DFT results

| Formula | Symmetry | Functional | Long-wavelength refractive index | ε∞ | RI at 589 nm | Long-wavelength birefringence | Optical birefringence at 589 nm | Abbe's number |
|---|---|---|---|---|---|---|---|---|
| AcSnRuO6 | P-31c, #163 | r²SCAN shifted to the HSE06 gap | 2.16 | 4.68 | 2.28 | 0.094 | 0.129 | 10 |
| Fr2LiAl3F12 | R-3m | r²SCAN shifted to the HSE06 gap + SOC | 1.47 | 2.17 | 1.48 | 0.001 | 0.001 | 100 |